Calculated properties

compound	symmetry	theory	remark	formation energy [eV per atom]
iron gallium telluride FeGa₂Te₄	P4̄2m	SCAN	doubtful: it includes the strain energy of another functional's geometry	-0.23